Computed values

At the DFT-r2SCAN level, ZnTa2O5 (space group P-1) shows a formation energy from the elements of -2.47 eV/atom.

At the r2SCAN+rVV10 level, Be(PF6)F (space group R-3) shows a bulk modulus B of 13 GPa.

According to r2SCAN+rVV10, RePdP2 (space group C2/m) has a density of 9.32 g/cm³, an energy above the convex hull of competing phases of 46 meV per atom, a cohesive energy (E_coh) of 5.31 eV/atom and a density of states at the Fermi energy of 0.26 per eV per atom.

According to r2SCAN+U, TiTaO4 (space group P-421m) has a computed minimum direct band gap of 1.31 eV.

According to DFT-HSE06, ordered MgTe0.8S0.2 (space group I-4m2) has a computed band gap Eg of 3.06 eV.

According to DFT-HSE06, CaMnBeP2 (space group P21/c) has a computed minimum direct band gap of 1.59 eV.

According to r2SCAN+rVV10, Mg3O2Se (space group Cmcm) has a formation energy from the elements of -2.43 eV/atom.

According to DFT-r2SCAN, GaSi2 (space group C2/c) has a formation energy from the elements of 0.04 eV/atom.